DFT results

When an O atom (bonded to 3 In; 2.99 Å from the defect) at an O vacancy holding one H (charge -1; as H on metal; the missing O was bonded to 1 In, 1 Ga and 2 Zn; nearest metals Ga at 1.7 Å, Zn at 2.0 Å, Zn at 2.4 Å, In at 3.1 Å and Ga at 3.2 Å) in amorphous InGaZnO4 is calculated with r2SCAN (remark: such values missed their lab check; a learned potential made the glass; it may ionize in a larger cell; metals trap two of the electrons, and in HSE06 such forms are almost never as stable as charge +1), the C_Q(¹⁷O) is 5.34 MHz and the asymmetry η_Q of the quadrupole coupling tensor is 0.83.